| Crystal | Space group | Functional | Remark | net magnetization [Bohr magnetons per atom] |
|---|---|---|---|---|
| Hf6Sn2C | Fm-3m | GGA-PBEsol | - | 0.0 |
| TlNbSe2 | P-6m2 | r²SCAN+rVV10 | - | 0.0 |
| MgAl2Te2S2 | R-3m | r²SCAN+rVV10 | - | 0.0 |
| Na2B5C2N3 | C222_1 | r²SCANh | - | 0.0 |
| Pb4BiMg2Nb3O20 | Cm | r²SCAN | - | 0.0 |
| Na2MgSnSi4O12 | P2/c | r²SCAN | - | 0.0 |
| Be2GaPN4 | I-42m | r²SCAN | - | 0.0 |
| ordered Cu2Cd0.5Zn0.5GeO4 | Pbcm | r²SCAN | - | 0.0 |
| YHf2WRe5 | Cmcm | r²SCAN | - | 0.0 |
| Ni2Co2Se5 | P6_3/mmc | r²SCAN+rVV10 | - | 0.0 |
| V4SiC3 | P6_3/mmc | r²SCAN | - | 0.0 |
| BaTm2O4 | P-6 | r²SCAN | 4f moments left out | 0.0 |